Computed values

Calculations on silver aluminum sulfide (R3m, no. 160) with PBEsol yield a ΔE relative to R-3m of 26.19 meV/atom.
Calculations on boron monoselenide (Fmm2, no. 42) with vdW-DF3-opt2 (remark: doubtful: it includes the strain energy of another functional's geometry) yield a ΔE relative to R-3m of 18.74 meV/atom.